CeRuAsH (P4/nmm) by DFT-r2SCAN => shortest Ce–H bond length 2.45 Å, shortest Ru–As bond length 2.45 Å
Cs₂CeI₆ (cesium cerium iodide) (#225) by r2SCAN+rVV10 => cesium 5p occupation number per atom 6.0, mean energy of the filled cesium 5p states measured from the valence band edge -7.50 eV, cerium 5d occupation number per atom 2.2, cerium 4f occupation number per atom 1.1, mean energy of the filled cerium 4f states measured from the valence band edge -0.66 eV, iodine 5p occupation number per atom 5.3
Na₄CdUO₆ (sodium cadmium uranium oxide) (#12) by DFT-r2SCAN => E_hull 16 meV atom⁻¹, cohesive energy E_c 4.62 eV per atom, ρ 5.79 g/cm^3, formation energy per atom including spin-orbit coupling -2.322 eV per atom
Ca3Pt2In (Immm) by DFT-r2SCAN => ρλ along the worst axis 22.3 ×10⁻¹⁶ Ω m²